Relaxed structures from a DFT study of F at the (10-13)[1-210] symmetric tilt grain boundary in hcp Ru

They can include metastable forms and reference structures, such as a clean host or a free molecule. Learned potentials proposed many of the starting structures, and made any amorphous part.

A periodic cell (FRu131), relaxed in r2SCAN with the first 18 atoms held:
132
Lattice="8.1123 0 0 4.0562 8.2173 0 0 0 26.9493" pbc="T T T"
Ru 2.028 3.546 0
Ru 4.732 3.546 0
Ru 7.436 3.546 0
Ru 4.732 7.315 0
Ru 7.436 7.315 0
Ru 10.14 7.315 0
Ru 2.028 1.068 1.256
Ru 4.732 1.068 1.256
Ru 7.436 1.068 1.256
Ru 3.38 5.482 1.331
Ru 6.084 5.482 1.331
Ru 8.788 5.482 1.331
Ru 3.38 5.482 25.618
Ru 6.084 5.482 25.618
Ru 8.788 5.482 25.618
Ru 2.028 1.068 25.694
Ru 4.732 1.068 25.694
Ru 7.436 1.068 25.694
Ru 3.378 3.081 2.322
Ru 6.081 3.078 2.326
Ru 8.787 3.078 2.326
Ru 4.731 7.539 2.62
Ru 7.436 7.537 2.621
Ru 10.141 7.539 2.62
Ru 4.73 5.098 3.572
Ru 7.435 5.096 3.575
Ru 10.141 5.099 3.572
Ru 2.029 1.343 3.842
Ru 4.731 1.343 3.842
Ru 7.437 1.34 3.846
Ru 6.083 7.101 4.822
Ru 8.787 7.102 4.822
Ru 11.491 7.101 4.825
Ru 3.381 3.328 5.014
Ru 6.084 3.337 5
Ru 8.79 3.338 4.999
Ru 0.677 0.883 6.048
Ru 3.38 0.887 6.042
Ru 6.082 0.883 6.048
Ru 4.734 5.33 6.228
Ru 7.437 5.324 6.23
Ru 10.14 5.33 6.228
Ru 7.437 2.885 7.242
Ru 2.029 2.894 7.252
Ru 4.731 2.894 7.252
Ru 6.094 7.324 7.452
Ru 8.782 7.324 7.453
Ru 11.493 7.32 7.456
Ru 3.38 4.882 8.475
Ru 6.086 4.881 8.465
Ru 8.787 4.88 8.466
Ru 0.688 1.115 8.661
Ru 3.381 1.108 8.675
Ru 6.076 1.114 8.662
Ru 4.745 6.883 9.644
Ru 10.128 6.882 9.644
Ru 7.436 6.903 9.695
Ru 2.013 3.128 9.906
Ru 4.749 3.129 9.906
Ru 7.437 3.123 9.892
Ru 7.437 0.7 10.842
Ru 2.039 0.664 10.862
Ru 4.722 0.664 10.861
Ru 3.382 5.122 11.146
Ru 6.056 5.099 11.108
Ru 8.821 5.099 11.108
Ru 3.38 2.7 12.147
Ru 6.087 2.727 12.137
Ru 8.784 2.727 12.137
Ru 4.663 7.137 12.225
Ru 10.213 7.136 12.225
F 7.424 6.591 12.766
Ru 2 0.932 13.488
Ru 4.76 0.932 13.486
Ru 7.437 0.899 13.463
Ru 7.436 4.584 13.452
Ru 4.734 4.678 13.462
Ru 10.133 4.678 13.462
Ru 4.744 7.154 14.72
Ru 7.436 7.223 14.738
Ru 10.127 7.154 14.719
Ru 3.38 2.728 14.8
Ru 6.077 2.725 14.794
Ru 8.795 2.725 14.794
Ru 3.381 5.138 15.785
Ru 6.08 5.139 15.789
Ru 8.793 5.138 15.79
Ru 2.023 0.689 16.089
Ru 4.737 0.69 16.088
Ru 7.436 0.686 16.093
Ru 2.025 3.131 17.048
Ru 4.735 3.131 17.048
Ru 7.436 3.124 17.034
Ru 4.727 6.88 17.307
Ru 7.436 6.873 17.275
Ru 10.144 6.88 17.307
Ru 0.679 1.119 18.286
Ru 3.38 1.127 18.29
Ru 6.081 1.119 18.286
Ru 3.379 4.891 18.474
Ru 6.086 4.886 18.465
Ru 8.784 4.886 18.465
Ru 6.088 7.33 19.495
Ru 8.785 7.33 19.494
Ru 11.493 7.331 19.503
Ru 2.027 2.896 19.699
Ru 4.732 2.896 19.7
Ru 7.436 2.896 19.7
Ru 4.733 5.334 20.718
Ru 7.436 5.331 20.713
Ru 10.139 5.334 20.718
Ru 0.675 0.895 20.914
Ru 3.379 0.894 20.91
Ru 6.083 0.896 20.914
Ru 3.38 3.341 21.947
Ru 6.084 3.338 21.944
Ru 8.789 3.339 21.944
Ru 6.084 7.104 22.124
Ru 8.787 7.104 22.124
Ru 11.491 7.104 22.127
Ru 2.028 1.342 23.107
Ru 4.732 1.342 23.107
Ru 7.436 1.342 23.107
Ru 4.732 5.098 23.372
Ru 7.435 5.099 23.372
Ru 10.139 5.098 23.371
Ru 4.732 7.539 24.329
Ru 7.436 7.538 24.327
Ru 10.14 7.539 24.329
Ru 3.378 3.079 24.622
Ru 6.082 3.081 24.625
Ru 8.786 3.081 24.625

A periodic cell (FRu131), relaxed in r2SCAN with the first 18 atoms held:
132
Lattice="8.1123 0 0 4.0562 8.2173 0 0 0 26.9493" pbc="T T T"
Ru 2.028 3.546 0
Ru 4.732 3.546 0
Ru 7.436 3.546 0
Ru 4.732 7.315 0
Ru 7.436 7.315 0
Ru 10.14 7.315 0
Ru 2.028 1.068 1.256
Ru 4.732 1.068 1.256
Ru 7.436 1.068 1.256
Ru 3.38 5.482 1.331
Ru 6.084 5.482 1.331
Ru 8.788 5.482 1.331
Ru 3.38 5.482 25.618
Ru 6.084 5.482 25.618
Ru 8.788 5.482 25.618
Ru 2.028 1.068 25.694
Ru 4.732 1.068 25.694
Ru 7.436 1.068 25.694
Ru 3.378 3.076 2.323
Ru 6.082 3.08 2.32
Ru 8.786 3.08 2.32
Ru 4.732 7.537 2.614
Ru 7.436 7.536 2.615
Ru 10.14 7.537 2.614
Ru 4.732 5.097 3.571
Ru 7.435 5.097 3.571
Ru 10.138 5.096 3.571
Ru 2.028 1.342 3.834
Ru 4.732 1.342 3.834
Ru 7.436 1.34 3.838
Ru 6.083 7.102 4.812
Ru 8.786 7.103 4.812
Ru 11.491 7.104 4.81
Ru 3.381 3.337 4.991
Ru 6.085 3.336 4.995
Ru 8.789 3.336 4.995
Ru 0.676 0.892 6.025
Ru 3.379 0.885 6.03
Ru 6.082 0.892 6.025
Ru 4.731 5.328 6.215
Ru 7.437 5.322 6.227
Ru 10.142 5.328 6.215
Ru 2.027 2.89 7.235
Ru 4.733 2.89 7.235
Ru 7.436 2.886 7.238
Ru 6.084 7.325 7.431
Ru 8.791 7.325 7.431
Ru 11.494 7.325 7.433
Ru 3.38 4.881 8.46
Ru 6.081 4.878 8.459
Ru 8.792 4.877 8.459
Ru 0.677 1.114 8.65
Ru 6.086 1.113 8.65
Ru 3.382 1.116 8.652
Ru 4.73 6.883 9.624
Ru 7.437 6.878 9.617
Ru 10.143 6.883 9.623
Ru 2.032 3.118 9.878
Ru 4.731 3.118 9.878
Ru 7.437 3.105 9.906
Ru 2.014 0.705 10.867
Ru 4.747 0.704 10.867
Ru 7.437 0.667 10.853
Ru 3.382 5.123 11.148
Ru 6.084 5.142 11.065
Ru 8.792 5.142 11.064
Ru 3.38 2.715 12.129
Ru 6.079 2.721 12.127
Ru 8.792 2.721 12.128
Ru 7.438 7.135 12.128
Ru 4.745 7.122 12.222
Ru 10.131 7.123 12.222
Ru 2.005 0.898 13.475
Ru 4.758 0.897 13.475
Ru 7.436 0.911 13.475
Ru 4.665 4.667 13.476
Ru 10.203 4.667 13.475
F 7.436 5.534 13.475
Ru 4.745 7.123 14.729
Ru 10.13 7.123 14.728
Ru 3.381 2.713 14.822
Ru 6.08 2.72 14.823
Ru 8.793 2.72 14.823
Ru 7.437 7.135 14.823
Ru 3.381 5.122 15.802
Ru 6.084 5.141 15.885
Ru 8.791 5.141 15.886
Ru 2.014 0.705 16.083
Ru 4.748 0.704 16.084
Ru 7.437 0.667 16.098
Ru 7.437 3.104 17.044
Ru 2.031 3.118 17.072
Ru 4.731 3.118 17.072
Ru 4.73 6.882 17.326
Ru 7.436 6.877 17.333
Ru 10.143 6.882 17.326
Ru 0.676 1.113 18.3
Ru 3.381 1.116 18.298
Ru 6.085 1.113 18.3
Ru 3.38 4.88 18.491
Ru 6.08 4.877 18.491
Ru 8.792 4.877 18.492
Ru 6.084 7.325 19.518
Ru 8.791 7.325 19.518
Ru 11.493 7.325 19.515
Ru 2.028 2.889 19.714
Ru 4.733 2.889 19.715
Ru 7.436 2.886 19.713
Ru 4.731 5.328 20.735
Ru 7.436 5.323 20.723
Ru 10.142 5.328 20.735
Ru 0.676 0.891 20.926
Ru 3.379 0.884 20.921
Ru 6.083 0.891 20.926
Ru 3.38 3.338 21.958
Ru 6.085 3.336 21.954
Ru 8.789 3.336 21.954
Ru 6.084 7.102 22.138
Ru 8.788 7.102 22.138
Ru 11.492 7.104 22.14
Ru 2.028 1.342 23.116
Ru 4.732 1.342 23.117
Ru 7.437 1.341 23.113
Ru 4.733 5.097 23.379
Ru 7.436 5.096 23.379
Ru 10.139 5.097 23.379
Ru 4.732 7.537 24.335
Ru 7.436 7.536 24.334
Ru 10.14 7.537 24.335
Ru 3.378 3.076 24.626
Ru 6.082 3.08 24.63
Ru 8.787 3.08 24.63

A periodic cell (FRu131), relaxed in r2SCAN with the first 18 atoms held:
132
Lattice="8.1123 0 0 4.0562 8.2173 0 0 0 26.9493" pbc="T T T"
Ru 2.028 3.546 0
Ru 4.732 3.546 0
Ru 7.436 3.546 0
Ru 4.732 7.315 0
Ru 7.436 7.315 0
Ru 10.14 7.315 0
Ru 2.028 1.068 1.256
Ru 4.732 1.068 1.256
Ru 7.436 1.068 1.256
Ru 3.38 5.482 1.331
Ru 6.084 5.482 1.331
Ru 8.788 5.482 1.331
Ru 3.38 5.482 25.618
Ru 6.084 5.482 25.618
Ru 8.788 5.482 25.618
Ru 2.028 1.068 25.694
Ru 4.732 1.068 25.694
Ru 7.436 1.068 25.694
Ru 3.378 3.084 2.317
Ru 6.082 3.083 2.317
Ru 8.787 3.081 2.323
Ru 4.732 7.541 2.621
Ru 7.437 7.542 2.617
Ru 10.14 7.542 2.617
Ru 4.731 5.102 3.576
Ru 7.435 5.102 3.575
Ru 10.14 5.102 3.575
Ru 2.029 1.348 3.835
Ru 4.732 1.339 3.845
Ru 7.436 1.348 3.835
Ru 6.084 7.105 4.826
Ru 8.787 7.108 4.821
Ru 11.491 7.105 4.826
Ru 3.381 3.346 4.996
Ru 6.084 3.346 4.996
Ru 8.789 3.343 4.998
Ru 0.675 0.901 6.021
Ru 3.379 0.908 6.033
Ru 6.085 0.907 6.033
Ru 4.733 5.332 6.231
Ru 7.44 5.339 6.227
Ru 10.138 5.339 6.228
Ru 2.025 2.903 7.242
Ru 4.732 2.897 7.248
Ru 7.439 2.903 7.242
Ru 6.087 7.336 7.444
Ru 8.789 7.337 7.446
Ru 11.492 7.336 7.444
Ru 3.374 4.891 8.476
Ru 6.091 4.891 8.476
Ru 8.789 4.93 8.479
Ru 0.677 1.129 8.645
Ru 3.37 1.141 8.658
Ru 6.098 1.141 8.658
Ru 4.733 6.89 9.62
Ru 7.432 6.885 9.605
Ru 10.145 6.884 9.605
Ru 4.734 3.112 9.892
Ru 7.45 3.15 9.906
Ru 2.017 3.151 9.905
Ru 2.019 0.716 10.844
Ru 7.447 0.714 10.844
Ru 4.733 0.661 10.852
Ru 3.441 5.125 11.145
Ru 6.029 5.125 11.145
F 8.788 5.527 12.049
Ru 3.375 2.724 12.132
Ru 6.089 2.725 12.132
Ru 8.788 2.716 12.185
Ru 4.734 7.17 12.191
Ru 7.338 7.173 12.191
Ru 10.241 7.174 12.191
Ru 2.045 0.858 13.455
Ru 4.734 0.874 13.482
Ru 7.423 0.857 13.455
Ru 4.73 4.648 13.494
Ru 7.369 4.633 13.56
Ru 10.205 4.631 13.559
Ru 4.731 7.13 14.727
Ru 7.439 7.122 14.73
Ru 10.138 7.121 14.731
Ru 3.382 2.714 14.806
Ru 6.083 2.714 14.807
Ru 8.788 2.722 14.826
Ru 3.384 5.112 15.808
Ru 6.082 5.112 15.809
Ru 8.789 5.117 15.819
Ru 2.028 0.664 16.092
Ru 4.732 0.652 16.1
Ru 7.436 0.664 16.093
Ru 2.03 3.102 17.056
Ru 4.732 3.101 17.06
Ru 7.435 3.102 17.055
Ru 4.732 6.865 17.313
Ru 7.434 6.861 17.318
Ru 10.143 6.862 17.319
Ru 0.676 1.107 18.3
Ru 3.379 1.1 18.296
Ru 6.085 1.1 18.296
Ru 3.381 4.867 18.482
Ru 6.082 4.867 18.483
Ru 8.788 4.864 18.479
Ru 6.083 7.312 19.51
Ru 8.789 7.313 19.51
Ru 11.494 7.312 19.51
Ru 2.028 2.876 19.706
Ru 4.732 2.876 19.705
Ru 7.436 2.877 19.706
Ru 4.732 5.318 20.724
Ru 7.436 5.319 20.725
Ru 10.14 5.318 20.725
Ru 0.675 0.882 20.919
Ru 3.38 0.88 20.92
Ru 6.083 0.881 20.92
Ru 3.38 3.329 21.951
Ru 6.085 3.328 21.95
Ru 8.789 3.33 21.952
Ru 6.083 7.093 22.133
Ru 8.788 7.093 22.132
Ru 11.492 7.093 22.133
Ru 2.028 1.335 23.11
Ru 4.732 1.336 23.111
Ru 7.436 1.335 23.11
Ru 4.732 5.091 23.376
Ru 7.436 5.092 23.378
Ru 10.14 5.091 23.378
Ru 4.732 7.534 24.333
Ru 7.436 7.535 24.332
Ru 10.14 7.534 24.332
Ru 3.378 3.077 24.628
Ru 6.082 3.078 24.628
Ru 8.786 3.077 24.628

A periodic cell (FRu132), relaxed in r2SCAN with the first 18 atoms held:
133
Lattice="8.1123 0 0 4.0562 8.2173 0 0 0 26.9493" pbc="T T T"
Ru 2.028 3.546 0
Ru 4.732 3.546 0
Ru 7.436 3.546 0
Ru 4.732 7.315 0
Ru 7.436 7.315 0
Ru 10.14 7.315 0
Ru 2.028 1.068 1.256
Ru 4.732 1.068 1.256
Ru 7.436 1.068 1.256
Ru 3.38 5.482 1.331
Ru 6.084 5.482 1.331
Ru 8.788 5.482 1.331
Ru 3.38 5.482 25.618
Ru 6.084 5.482 25.618
Ru 8.788 5.482 25.618
Ru 2.028 1.068 25.694
Ru 4.732 1.068 25.694
Ru 7.436 1.068 25.694
Ru 3.378 3.08 2.318
Ru 6.082 3.08 2.318
Ru 8.786 3.081 2.316
Ru 4.732 7.539 2.611
Ru 7.436 7.538 2.611
Ru 10.141 7.538 2.612
Ru 4.731 5.102 3.565
Ru 7.436 5.1 3.566
Ru 10.14 5.1 3.566
Ru 2.03 1.345 3.83
Ru 4.733 1.347 3.826
Ru 7.436 1.345 3.83
Ru 6.082 7.112 4.802
Ru 8.787 7.104 4.806
Ru 11.492 7.112 4.802
Ru 3.382 3.341 4.986
Ru 6.083 3.341 4.986
Ru 8.789 3.344 4.983
Ru 0.676 0.902 6.011
Ru 3.381 0.896 6.015
Ru 6.083 0.896 6.015
Ru 4.733 5.336 6.212
Ru 7.427 5.334 6.205
Ru 10.151 5.334 6.204
Ru 2.031 2.894 7.227
Ru 4.732 2.898 7.232
Ru 7.433 2.895 7.227
Ru 6.082 7.331 7.427
Ru 8.79 7.34 7.414
Ru 11.498 7.332 7.427
Ru 8.789 4.88 8.394
Ru 3.391 4.897 8.454
Ru 6.073 4.897 8.454
Ru 0.677 1.121 8.626
Ru 3.385 1.125 8.632
Ru 6.083 1.125 8.632
Ru 4.732 6.88 9.619
Ru 7.425 6.899 9.608
Ru 10.152 6.9 9.607
Ru 2.026 3.144 9.878
Ru 4.734 3.128 9.896
Ru 7.441 3.144 9.877
Ru 2.01 0.735 10.831
Ru 4.733 0.705 10.84
Ru 7.455 0.733 10.831
Ru 8.791 5.085 10.874
Ru 3.37 5.139 11.174
Ru 6.1 5.138 11.176
Ru 3.381 2.726 12.148
Ru 6.084 2.725 12.148
Ru 8.788 2.747 12.158
Ru 4.734 7.173 12.187
Ru 7.312 7.27 12.173
Ru 10.267 7.27 12.173
F 8.788 5.83 12.868
Ru 4.734 0.843 13.5
Ru 2.031 0.884 13.485
Ru 7.438 0.883 13.485
Ru 4.731 4.625 13.493
Ru 7.287 4.586 13.645
Ru 10.287 4.583 13.644
Ru 4.732 7.132 14.745
Ru 8.788 2.717 14.849
Ru 10.185 7.149 14.774
Ru 7.392 7.15 14.774
Ru 3.394 2.696 14.85
Ru 6.072 2.696 14.851
Ru 3.4 5.113 15.864
Ru 6.066 5.113 15.865
Ru 8.789 5.11 15.851
Ru 4.733 0.631 16.134
Ru 2.024 0.669 16.119
Ru 7.441 0.67 16.119
Ru 2.028 3.104 17.083
Ru 4.732 3.086 17.091
Ru 7.437 3.104 17.083
Ru 4.732 6.865 17.335
Ru 7.432 6.859 17.345
Ru 10.144 6.859 17.345
Ru 0.676 1.104 18.323
Ru 3.377 1.097 18.324
Ru 6.087 1.096 18.324
Ru 3.382 4.863 18.511
Ru 6.08 4.863 18.511
Ru 8.788 4.866 18.502
Ru 6.083 7.31 19.532
Ru 8.789 7.313 19.531
Ru 11.495 7.31 19.532
Ru 2.027 2.874 19.726
Ru 4.732 2.873 19.727
Ru 7.436 2.875 19.726
Ru 4.732 5.316 20.74
Ru 7.437 5.318 20.744
Ru 10.139 5.318 20.744
Ru 0.675 0.88 20.937
Ru 3.379 0.879 20.938
Ru 6.083 0.879 20.938
Ru 3.38 3.328 21.965
Ru 6.086 3.328 21.965
Ru 8.789 3.328 21.965
Ru 6.083 7.093 22.148
Ru 8.788 7.093 22.146
Ru 11.492 7.093 22.148
Ru 2.028 1.336 23.121
Ru 4.732 1.335 23.12
Ru 7.435 1.336 23.12
Ru 4.732 5.091 23.386
Ru 7.436 5.091 23.386
Ru 10.14 5.092 23.386
Ru 4.732 7.533 24.339
Ru 7.436 7.534 24.339
Ru 10.14 7.534 24.339
Ru 3.379 3.078 24.636
Ru 6.082 3.078 24.636
Ru 8.786 3.076 24.633

A periodic cell (FRu132), relaxed in r2SCAN with the first 18 atoms held:
133
Lattice="8.1123 0 0 4.0562 8.2173 0 0 0 26.9493" pbc="T T T"
Ru 2.028 3.546 0
Ru 4.732 3.546 0
Ru 7.436 3.546 0
Ru 4.732 7.315 0
Ru 7.436 7.315 0
Ru 10.14 7.315 0
Ru 2.028 1.068 1.256
Ru 4.732 1.068 1.256
Ru 7.436 1.068 1.256
Ru 3.38 5.482 1.331
Ru 6.084 5.482 1.331
Ru 8.788 5.482 1.331
Ru 3.38 5.482 25.618
Ru 6.084 5.482 25.618
Ru 8.788 5.482 25.618
Ru 2.028 1.068 25.694
Ru 4.732 1.068 25.694
Ru 7.436 1.068 25.694
Ru 3.378 3.078 2.318
Ru 6.082 3.078 2.318
Ru 8.786 3.079 2.317
Ru 4.732 7.535 2.612
Ru 7.436 7.535 2.612
Ru 10.14 7.536 2.612
Ru 4.731 5.096 3.566
Ru 7.436 5.095 3.568
Ru 10.139 5.095 3.568
Ru 2.029 1.34 3.831
Ru 4.732 1.341 3.829
Ru 7.436 1.339 3.831
Ru 6.082 7.101 4.804
Ru 8.787 7.099 4.807
Ru 11.491 7.101 4.804
Ru 3.38 3.334 4.988
Ru 6.085 3.334 4.988
Ru 8.788 3.334 4.987
Ru 0.675 0.891 6.014
Ru 3.379 0.887 6.016
Ru 6.083 0.888 6.016
Ru 4.732 5.323 6.215
Ru 7.436 5.323 6.214
Ru 10.141 5.323 6.213
Ru 2.027 2.884 7.232
Ru 4.732 2.886 7.226
Ru 7.436 2.884 7.231
Ru 6.083 7.321 7.422
Ru 8.789 7.325 7.42
Ru 11.496 7.321 7.422
Ru 8.788 4.878 8.44
Ru 3.385 4.879 8.451
Ru 6.078 4.88 8.451
Ru 0.676 1.109 8.633
Ru 3.381 1.11 8.629
Ru 6.086 1.11 8.629
Ru 4.732 6.87 9.615
Ru 7.427 6.871 9.611
Ru 10.148 6.871 9.611
Ru 2.027 3.122 9.878
Ru 4.732 3.109 9.878
Ru 7.438 3.122 9.877
Ru 2.017 0.691 10.834
Ru 4.733 0.674 10.821
Ru 7.447 0.691 10.834
Ru 8.79 5.106 11.031
Ru 3.388 5.121 11.132
Ru 6.079 5.121 11.133
Ru 3.383 2.709 12.124
Ru 6.08 2.709 12.123
Ru 8.786 2.72 12.122
Ru 7.362 7.206 12.148
Ru 10.216 7.206 12.148
Ru 4.733 7.151 12.195
Ru 2.019 0.877 13.474
Ru 4.733 0.864 13.474
Ru 7.45 0.877 13.475
Ru 10.27 4.548 13.465
Ru 4.73 4.618 13.473
Ru 7.302 4.551 13.463
F 8.79 6.086 13.501
Ru 3.382 2.711 14.824
Ru 6.082 2.711 14.825
Ru 8.788 2.725 14.825
Ru 4.731 7.155 14.756
Ru 7.359 7.216 14.806
Ru 10.217 7.215 14.806
Ru 3.386 5.124 15.811
Ru 6.081 5.123 15.81
Ru 8.79 5.111 15.93
Ru 2.015 0.697 16.116
Ru 4.733 0.681 16.13
Ru 7.449 0.697 16.116
Ru 2.026 3.126 17.071
Ru 4.732 3.113 17.069
Ru 7.438 3.127 17.071
Ru 4.732 6.871 17.334
Ru 7.426 6.874 17.339
Ru 10.15 6.874 17.34
Ru 0.676 1.112 18.317
Ru 3.379 1.115 18.321
Ru 6.085 1.114 18.321
Ru 3.385 4.882 18.498
Ru 6.077 4.882 18.498
Ru 8.788 4.881 18.512
Ru 6.082 7.324 19.526
Ru 8.789 7.329 19.529
Ru 11.496 7.325 19.526
Ru 2.028 2.886 19.718
Ru 4.732 2.888 19.723
Ru 7.436 2.886 19.718
Ru 4.732 5.326 20.735
Ru 7.435 5.327 20.735
Ru 10.141 5.326 20.736
Ru 0.675 0.893 20.937
Ru 3.379 0.889 20.935
Ru 6.084 0.89 20.935
Ru 3.38 3.337 21.961
Ru 6.085 3.336 21.961
Ru 8.789 3.337 21.962
Ru 6.083 7.103 22.145
Ru 8.788 7.101 22.143
Ru 11.492 7.102 22.145
Ru 2.029 1.342 23.119
Ru 4.732 1.343 23.121
Ru 7.435 1.342 23.119
Ru 4.732 5.097 23.384
Ru 7.436 5.097 23.381
Ru 10.139 5.097 23.381
Ru 4.732 7.536 24.337
Ru 7.436 7.536 24.337
Ru 10.14 7.537 24.337
Ru 3.378 3.079 24.631
Ru 6.083 3.079 24.631
Ru 8.787 3.08 24.633

A periodic cell (FRu131), relaxed in r2SCAN with the first 18 atoms held:
132
Lattice="8.1123 0 0 4.0562 8.2173 0 0 0 26.9493" pbc="T T T"
Ru 2.028 3.546 0
Ru 4.732 3.546 0
Ru 7.436 3.546 0
Ru 4.732 7.315 0
Ru 7.436 7.315 0
Ru 10.14 7.315 0
Ru 2.028 1.068 1.256
Ru 4.732 1.068 1.256
Ru 7.436 1.068 1.256
Ru 3.38 5.482 1.331
Ru 6.084 5.482 1.331
Ru 8.788 5.482 1.331
Ru 3.38 5.482 25.618
Ru 6.084 5.482 25.618
Ru 8.788 5.482 25.618
Ru 2.028 1.068 25.694
Ru 4.732 1.068 25.694
Ru 7.436 1.068 25.694
Ru 3.378 3.08 2.323
Ru 6.082 3.079 2.325
Ru 8.787 3.08 2.324
Ru 4.732 7.538 2.62
Ru 7.436 7.537 2.62
Ru 10.141 7.535 2.621
Ru 4.731 5.097 3.576
Ru 7.435 5.098 3.576
Ru 10.14 5.098 3.573
Ru 2.029 1.341 3.841
Ru 4.733 1.342 3.844
Ru 7.437 1.342 3.844
Ru 6.084 7.101 4.82
Ru 8.788 7.105 4.817
Ru 11.491 7.104 4.818
Ru 3.381 3.339 5.002
Ru 6.086 3.339 5.002
Ru 8.79 3.34 5.001
Ru 0.676 0.894 6.036
Ru 3.379 0.893 6.037
Ru 6.083 0.893 6.04
Ru 4.733 5.33 6.228
Ru 7.438 5.329 6.23
Ru 10.142 5.327 6.236
Ru 2.029 2.893 7.244
Ru 4.733 2.885 7.256
Ru 7.437 2.886 7.254
Ru 6.086 7.327 7.444
Ru 8.788 7.328 7.445
Ru 11.495 7.33 7.442
Ru 3.381 4.89 8.479
Ru 6.087 4.882 8.476
Ru 8.789 4.888 8.476
Ru 0.684 1.12 8.663
Ru 3.377 1.12 8.666
Ru 6.088 1.116 8.664
Ru 4.735 6.884 9.635
Ru 7.435 6.884 9.641
Ru 10.141 6.882 9.639
Ru 2.036 3.117 9.893
Ru 4.732 3.131 9.895
Ru 7.437 3.127 9.902
Ru 2.046 0.692 10.875
Ru 4.724 0.686 10.864
Ru 7.451 0.681 10.866
Ru 8.768 5.15 11.164
Ru 3.392 5.153 11.161
Ru 6.078 5.153 11.158
Ru 3.377 2.744 12.11
Ru 6.07 2.752 12.138
Ru 8.801 2.766 12.083
Ru 10.14 7.156 12.21
Ru 4.712 7.116 12.252
Ru 7.453 7.14 12.259
Ru 4.765 0.902 13.475
Ru 7.287 0.886 13.475
F 1.404 1.226 13.477
Ru 4.725 4.648 13.475
Ru 10.138 4.648 13.476
Ru 7.432 4.659 13.475
Ru 4.71 7.116 14.698
Ru 7.452 7.14 14.69
Ru 10.137 7.156 14.739
Ru 3.377 2.743 14.84
Ru 6.071 2.75 14.812
Ru 8.802 2.764 14.866
Ru 8.767 5.148 15.786
Ru 3.391 5.152 15.789
Ru 6.077 5.152 15.793
Ru 2.046 0.692 16.075
Ru 4.724 0.686 16.086
Ru 7.45 0.68 16.084
Ru 7.436 3.126 17.047
Ru 2.035 3.117 17.058
Ru 4.731 3.131 17.055
Ru 4.734 6.883 17.315
Ru 7.434 6.884 17.309
Ru 10.14 6.881 17.311
Ru 0.681 1.119 18.287
Ru 3.376 1.12 18.283
Ru 6.087 1.116 18.286
Ru 3.38 4.889 18.471
Ru 6.087 4.882 18.474
Ru 8.788 4.888 18.474
Ru 6.085 7.327 19.505
Ru 8.787 7.328 19.505
Ru 11.494 7.33 19.507
Ru 2.028 2.891 19.706
Ru 4.733 2.884 19.693
Ru 7.437 2.886 19.696
Ru 4.732 5.33 20.721
Ru 7.437 5.33 20.72
Ru 10.141 5.326 20.714
Ru 0.676 0.893 20.915
Ru 3.379 0.892 20.913
Ru 6.083 0.892 20.91
Ru 3.38 3.34 21.947
Ru 6.085 3.339 21.948
Ru 8.79 3.34 21.948
Ru 6.084 7.101 22.13
Ru 8.788 7.104 22.133
Ru 11.492 7.103 22.132
Ru 2.028 1.342 23.109
Ru 4.732 1.343 23.107
Ru 7.436 1.342 23.106
Ru 4.732 5.098 23.373
Ru 7.436 5.099 23.373
Ru 10.14 5.099 23.377
Ru 4.732 7.539 24.33
Ru 7.435 7.538 24.33
Ru 10.14 7.537 24.329
Ru 3.378 3.08 24.626
Ru 6.082 3.079 24.624
Ru 8.786 3.08 24.626
